When the gas-phase ion-pair formation e⁻ + SiF2(SMe) → SiF(SMe)⁺ + F⁻ + e⁻ is calculated with r²SCAN-D4//ωB97X-D3(BJ) (remark: not checked against measurements), the thermochemical threshold energy at 0 K is 10.32 eV.
When the gas-phase dissociative ionization e⁻ + AlMe2(nBu) → AlMe(nBu)⁺ + CH3 + 2 e⁻ is calculated with PBE0-D3(BJ)//ωB97X-D3(BJ) (remark: not checked against measurements), the thermochemical threshold energy at 0 K is 9.05 eV.
When the gas-phase ion-pair formation e⁻ + TiCl(OMe) → Ti(OMe)⁺ + Cl⁻ + e⁻ is calculated with r²SCAN-D4//ωB97X-D3(BJ) (remark: not checked against measurements), the thermochemical threshold energy at 0 K is 7.77 eV.
When the gas-phase ion-pair formation e⁻ + InMe2(NMe3) → InMe(NMe3)⁺ + CH3⁻ + e⁻ is calculated with ωB97M-V//ωB97X-D3(BJ) (remark: not checked against measurements), the thermochemical threshold energy at 0 K is 7.69 eV.
When the gas-phase dissociative ionization e⁻ + RuF(CO) → Ru(CO)⁺ + F + 2 e⁻ is calculated with PBE0-D3(BJ)//ωB97X-D3(BJ) (remark: not checked against measurements), the thermochemical threshold energy at 0 K is 11.85 eV.
We ran CCSD(T)//ωB97X-D3(BJ) on the gas-phase dissociative electron attachment e⁻ + NHEt → CH2=NH + CH3⁻ (parent molecule: ethylaminyl radical) (remark: not checked against measurements) and found that its thermochemical threshold energy at 0 K is 0.76 eV.
When the gas-phase dissociative electron attachment e⁻ + FeCp(CO) → FeCp⁻ + CO is calculated with r²SCAN-D4//ωB97X-D3(BJ) (remark: not checked against measurements), the thermochemical threshold energy at 0 K is 1.48 eV.
When the polar dissociation of an isolated B(GeH3)Cl2 molecule to BCl2⁺ and GeH3⁻ by electron impact is calculated with CCSD(T)//ωB97X-D3(BJ) (remark: not checked against measurements), the thermochemical threshold energy at 0 K is 9.22 eV.
When the gas-phase dissociative electron attachment e⁻ + SiMe3(OtBu) → SiMe3 + OtBu⁻ is calculated with ωB97M-V//ωB97X-D3(BJ) (remark: not checked against measurements), the thermochemical threshold energy at 0 K is 3.35 eV.
We ran CCSD(T)//ωB97X-D3(BJ) on the gas-phase dissociative ionization e⁻ + LaOBr → LaO + Br⁺ + 2 e⁻ (remark: not checked against measurements) and found that its thermochemical threshold energy at 0 K is 15.87 eV.
When the gas-phase ion-pair formation e⁻ + NiFCl → NiF⁺ + Cl⁻ + e⁻ is calculated with CCSD(T)//ωB97X-D3(BJ) (remark: not checked against measurements), the thermochemical threshold energy at 0 K is 9.90 eV.
We ran ωB97M-V//ωB97X-D3(BJ) on the F⁻ + TeH⁺ ion-pair channel of gas-phase TeHF under electron impact (remark: not checked against measurements) and found that its thermochemical threshold energy at 0 K is 9.08 eV.
We ran r²SCAN-D4//ωB97X-D3(BJ) on the gas-phase dissociative electron attachment e⁻ + GeMe3Cl → GeMe3 + Cl⁻ (remark: not checked against measurements) and found that its thermochemical threshold energy at 0 K is 0.87 eV.
When the gas-phase dissociative ionization e⁻ + WF5(OH) → WF5 + OH⁺ + 2 e⁻ is calculated with ωB97M-V//ωB97X-D3(BJ) (remark: not checked against measurements), the thermochemical threshold energy at 0 K is 16.97 eV.
When the gas-phase ion-pair formation e⁻ + Ge(iPr)Cl3 → GeCl3⁻ + iPr⁺ + e⁻ is calculated with PBE0-D3(BJ)//ωB97X-D3(BJ) (remark: not checked against measurements), the thermochemical threshold energy at 0 K is 6.65 eV.
We ran r²SCAN-D4//ωB97X-D3(BJ) on the gas-phase ion-pair formation e⁻ + ZrCl3(NC4H8) → ZrCl3⁻ + NC4H8⁺ (rearranged) + e⁻ (ligand: pyrrolidino) (remark: not checked against measurements; a ground state's spin is unsure) and found that its thermochemical threshold energy at 0 K is 7.76 eV.
When the C2H + H⁺ + 2e⁻ channel in the electron ionization of gas-phase C2H2 (parent molecule: acetylene) is calculated with ωB97M-V//ωB97X-D3(BJ), the thermochemical threshold energy at 0 K is 19.27 eV.
When the gas-phase dissociative ionization e⁻ + GaMe2(SiMe3) → GaMe2⁺ + SiMe3 + 2 e⁻ is calculated with r²SCAN-D4//ωB97X-D3(BJ) (remark: not checked against measurements), the thermochemical threshold energy at 0 K is 8.75 eV.
When the PF3⁺ + Mo + 2e⁻ fragmentation channel of gas-phase Mo(PF3) under electron ionization is calculated with PBE0-D3(BJ)//ωB97X-D3(BJ) (remark: not checked against measurements; a ground state's spin is unsure), the thermochemical threshold energy at 0 K is 11.36 eV.
When the gas-phase ion-pair formation e⁻ + SbCl2(OMe) → SbCl(OMe)⁺ + Cl⁻ + e⁻ is calculated with B2GP-PLYP-D3(BJ)//ωB97X-D3(BJ) (remark: not checked against measurements), the thermochemical threshold energy at 0 K is 7.54 eV.
We ran CCSD(T)//ωB97X-D3(BJ) on the O⁻ + AsF2⁺ ion-pair channel of gas-phase AsOF2 under electron impact (remark: not checked against measurements) and found that its thermochemical threshold energy at 0 K is 11.03 eV.
We ran ωB97M-V//ωB97X-D3(BJ) on the gas-phase DI channel e⁻ + BBr3(CO) → 2e⁻ + BBr2(CO)⁺ + Br (remark: not checked against measurements) and found that its thermochemical threshold energy at 0 K is 10.51 eV.
When the gas-phase ion-pair formation e⁻ + GaMe3(NH3) → GaMe3⁻ + NH3⁺ + e⁻ is calculated with r²SCAN-D4//ωB97X-D3(BJ) (remark: not checked against measurements), the thermochemical threshold energy at 0 K is 10.67 eV.
When the dissociative attachment process e + HfOCl → O + HfCl⁻ in the gas phase is calculated with r²SCAN-D4//ωB97X-D3(BJ) (remark: not checked against measurements), the thermochemical threshold energy at 0 K is 7.29 eV.
When the gas-phase dissociative ionization e⁻ + ZnCl2(thf) → ZnCl(thf) + Cl⁺ + 2 e⁻ (thf: tetrahydrofuran) is calculated with r²SCAN-D4//ωB97X-D3(BJ) (remark: not checked against measurements), the thermochemical threshold energy at 0 K is 17.63 eV.
We ran ωB97M-V//ωB97X-D3(BJ) on gas-phase negative ion formation via e⁻ + AsHF2 → AsF2 + H⁻ (remark: not checked against measurements) and found that its thermochemical threshold energy at 0 K is 2.05 eV.
When gas-phase RuF(CO)2⁺ production via e⁻ + RuF(CO)3 → RuF(CO)2⁺ + CO + 2e⁻ is calculated with PBE0-D3(BJ)//ωB97X-D3(BJ) (remark: not checked against measurements; a ground state's spin is unsure), the thermochemical threshold energy at 0 K is 10.36 eV.
We ran ωB97M-V//ωB97X-D3(BJ) on the gas-phase dissociative electron attachment e⁻ + Ge(OMe)2 → Ge(OMe)⁻ + OCH3 (remark: not checked against measurements) and found that its thermochemical threshold energy at 0 K is 3.30 eV.
When gas-phase negative ion formation via e⁻ + C2H5I → C2H5 + I⁻ (parent molecule: iodoethane) is calculated with PBE0-D3(BJ)//ωB97X-D3(BJ) (remark: not checked against measurements), the thermochemical threshold energy at 0 K is -0.64 eV.
We ran PBE0-D3(BJ)//ωB97X-D3(BJ) on gas-phase negative ion formation via e⁻ + ZnF(NH2) → Zn(NH2) + F⁻ (remark: not checked against measurements) and found that its thermochemical threshold energy at 0 K is 2.01 eV.
We ran B2GP-PLYP-D3(BJ)//ωB97X-D3(BJ) on the gas-phase ion-pair formation e⁻ + InH3(NHMe2) → InH2(NHMe2)⁺ + H⁻ + e⁻ (remark: not checked against measurements) and found that its thermochemical threshold energy at 0 K is 7.98 eV.
We ran ωB97M-V//ωB97X-D3(BJ) on the dissociative attachment process e + TiOF2 → F + TiOF⁻ in the gas phase (remark: not checked against measurements; a ground state's spin is unsure) and found that its thermochemical threshold energy at 0 K is 4.89 eV.